First-principles data

Pa-3 MgTe2(100) on P4/mmm K2PtCl4(001) was studied in r2SCAN+rVV10 with HSE06 band edges, where its hole barrier from MgTe2 into K2PtCl4 equals 0.0102 eV and its electron barrier from K2PtCl4 into MgTe2 equals -1.32 eV.